Calculated properties

At the GGA-PBEsol level, BaGe₂Mg₄ (No. 65) shows a magnetic moment of 0.0 μB/atom.

At the r²SCAN level, Ga₃GeRhY (No. 107) shows a magnetic moment of 0.0 μB/atom.

According to r²SCAN, Heusler YPd2Pb (Fm-3m) has a magnetic moment of 0.0 μB/atom.

According to r2SCAN+rVV10, SiTe₃Y (No. 162) has a magnetic moment of 0.0 μB/atom.

According to r²SCAN, Sr15Cu8MgIr8O48 (P1) has a magnetic moment of 0.0 μB/atom.

At the r²SCAN level, AgCa₂Cu (No. 38) shows a magnetic moment of 0.0 μB/atom.

According to r²SCAN, Ba₄Fe₄O₁₁ (No. 65) has a magnetic moment of 0.0 μB/atom.

At the r²SCAN level, Zr15TaO32 (I222) (remark: the magnetic order is undecided) shows a magnetic moment of 0.0 μB/atom.

At the B3LYP level, Ge₁₆Mg₃₁Tl (No. 217) shows a magnetic moment of 0.0 μB/atom.

At the r2SCANh level, CdGe₁₆O₄₈Zn₁₅ (No. 146) shows a magnetic moment of 0.0 μB/atom.

At the r2SCANh level, Ag₂S₃SeSnZn (No. 8) shows a magnetic moment of 0.0 μB/atom.

At the r2SCAN+rVV10 level, InO₄Pa (No. 141) shows a magnetic moment of 0.0 μB/atom.

According to r2SCAN+rVV10, MnSn2Br6 (C2/m) (remark: the magnetic order is undecided) has a magnetic moment of 0.6 μB/atom.

According to r²SCAN, Nb₂NiP (No. 11) has a magnetic moment of 0.0 μB/atom.

According to r²SCAN, Zr3SnO8 (P-1) has a magnetic moment of 0.0 μB/atom.

According to HSE, AgAsIn₂Se₂ (No. 119) has a magnetic moment of 0.0 μB/atom.

According to r2SCANh, AgB₈C₃₁Cu₈N₃₂ (No. 8) (remark: the magnetic order is undecided) has a magnetic moment of 0.0 μB/atom.

According to HSE, Al₂Cu₂S₃Se (No. 5) has a magnetic moment of 0.0 μB/atom.

According to r2SCAN+U, Ni₁₅O₂₄Ti₄ (No. 164) has a magnetic moment of 0.4 μB/atom.

At the r2SCAN+rVV10 level, Cl₆Li₂Tc (No. 148) shows a magnetic moment of 0.0 μB/atom.

According to r²SCAN, C₂UW (No. 62) has a magnetic moment of 0.0 μB/atom.

At the r2SCAN+rVV10 level, InRh₂Si (No. 123) shows a magnetic moment of 0.0 μB/atom.

At the r²SCAN level, AgAl₁₁Mg₁₇ (No. 8) shows a magnetic moment of 0.0 μB/atom.

At the r²SCAN level, SrSiF6 (R-3) shows a magnetic moment of 0.0 μB/atom.

According to r²SCAN, Pd₅Pt₄ (No. 139) has a magnetic moment of 0.0 μB/atom.

According to vdW-DF3-opt2, DyHO (R-3m) (remark: 4f moments left out) has a magnetic moment of 0.0 μB/atom.

At the r2SCAN+rVV10 level, CaO₈V₂Zr (No. 15) shows a magnetic moment of 0.0 μB/atom.

According to r²SCAN, Sc3Rh2Ga9 (Immm) has a magnetic moment of 0.0 μB/atom.

According to r2SCAN+rVV10, Ca₃PbS₄ (No. 221) has a magnetic moment of 0.0 μB/atom.

According to r²SCAN, Nb₄Zr (No. 12) has a magnetic moment of 0.0 μB/atom.

According to HSEsol, K16LuBi7Cl40 (Cm) has a magnetic moment of 0.0 μB/atom.

At the r²SCAN level, LaPdP (P63/mmc) shows a magnetic moment of 0.0 μB/atom.